formula  space group  theory  remark  result  measured
Ni5Cu3  Cmmm  r2SCAN  -  ρλ along the worst axis 8.54 ×10⁻¹⁶ Ω m²; spin polarization of the current 55 %  -
Ca4ZrNb3N8  R-3m  r2SCAN  -  elastic constant C11 406 GPa; elastic constant C12 94.9 GPa; elastic constant C13 97.6 GPa; elastic constant C33 384 GPa; elastic constant C44 138 GPa; elastic constant C14 -14.6 GPa  -
Ti8C4N  R-3m  r2SCAN  -  reflectivity (450 nm) 40 %; reflectivity (550 nm) 42 %; reflectivity (633 nm) 50 %; reflectivity (650 nm) 52 %  -
Ba3Zn5Sc2O11  F-43m  r2SCAN  -  V/N 13.9 Å³ per atom  -
MgPdZn2Ga  Cmcm  r2SCAN  -  λ at the reflectance dip 660 nm; reflectance at the local minimum of the reflection spectrum 63 %  -
BaYbZn2Sn2  P-3m1  r2SCAN  -  color coordinate L* 78; CIELAB red-green coordinate a* -5; b* coordinate in CIELAB colour space 4; colour coordinate C* (CIELAB) 6  -
AgZn3InS5  P1  r²SCAN shifted to the HSE06 gap  -  RI (long-wavelength limit) 2.35; clamped-ion dielectric permittivity ε(∞) 5.52; refractive index at 589 nm 2.49; long-wavelength Δn 0.015; birefringence (λ = 589 nm) 0.014; threshold energy for direct absorption of 1 per micrometer 2.50 eV  AgZn3InS5 (phase not stated): refractive index = 2.31 (at 1064 nm, in the basal plane, 298 K)
Ni3Pt  Pnma  r2SCAN  -  net magnetization 0.64 T; spin polarisation P(EF) -57 %  Ni0.75Pt0.25 (alloy): saturation moment per atom = 0.44 μB
Sr2CaRh4Sb3  P-4m2  r2SCAN  metallic, and in good metals electrons carry most of the heat  B/G ratio 3.09; longitudinal wave velocity 4.23 km s⁻¹; transverse wave speed cT 2.01 km s⁻¹; mean sound speed 2.26 km s⁻¹; characteristic Debye temperature Θ 239 K; minimum lattice contribution to the thermal conductivity 0.58 W/(m K)  -
BaCuAl2  R3m  r2SCAN  -  plasma frequency 4.00 eV; RMS Fermi velocity 5.26 ×10⁵ m/s; electrical resistivity times electron MFP 18.4 ×10⁻¹⁶ Ω m²; min. plasma freq. 2.75 eV; largest principal value of ωp 4.50 eV; ρλ along the most favorable axis 15.3 ×10⁻¹⁶ Ω m²  -
InTiSn2Cl8  P-1  r²SCAN+U+rVV10  -  electron m* at 21° relative to [101] 1.7 m_0; electron m* at 21° relative to [1−1−1] 2.1 m_0; electron m* at 7° relative to [110] 17 m_0  -
Sr2As6O11  P1  r2SCAN  -  mh at 23° to the (100) plane normal 2.4 m_0; hole effective mass mh* at 7° from the b* axis 3.1 m_0; m*h (10° off [101]) 6.9 m_0  -
CaGa2S4  Fddd  r²SCAN shifted to the HSE06 gap  -  refractive index at 589 nm for light polarized along a 2.45; n (E ∥ b, λ = 589 nm) 2.33; index of refraction for c-polarized light (589 nm) 2.28  -
Ba3V2S8  R-3m  r²SCAN+rVV10  -  average QTAIM atomic volume of Ba 26.6 Å^3; average QTAIM atomic volume of V 9.5 Å^3; average QTAIM atomic volume of S 29.6 Å^3  -
Ba2Fe2O5  P4/mmm  HSE06  -  computed min. direct gap 2.57 eV  -
HfTa2Ir9  P4/mmm  r2SCAN  -  electronic density of states N(EF) with SO coupling 0.43 per eV per atom; atomisation energy per atom including spin-orbit effects 7.34 eV per atom  -
Nb3SI4Br3  P3m1  r²SCAN+rVV10  -  formation energy -0.96 eV per atom  -
PdReCl6  C2/m  r²SCAN+rVV10  -  magnitude of the Re spin magnetic moment with spin-orbit coupling 1.68 Bohr magnetons  -
Al2GeS  I-42d  r2SCAN  -  shortest Al–Ge distance 2.42 Å; shortest Al–S distance 2.43 Å  -
LaAsO3  P21/m  r2SCAN  -  E(VB) − E(VB−1) 0.08 eV  -
V2WP3  Pmc21  r2SCAN  -  formation energy -0.68 eV per atom  -
Co3Al3Si  R-3m  r2SCAN  -  V/N 12.4 Å³ per atom  -
BeS  P42/mnm  r2SCAN  -  me* in the ab plane 0.44 m_0; electron effective mass along the c axis 0.53 m_0  -
La2Pd6B  R-3m  r2SCAN  -  color coordinate L* 76; CIELAB red-green coordinate a* 1; b* coordinate in CIELAB colour space 8; colour coordinate C* (CIELAB) 8  -